First-principles data

Task: estimate the GGA-PBEsol result for Zr3MoSi2 in Fmm2.
Answer: bulk modulus B 157 GPa

Task: estimate the GGA-PBEsol result for tetragonal ZnSc2Zr in P4/mmm, tetragonal.
Answer: bulk modulus B 78 GPa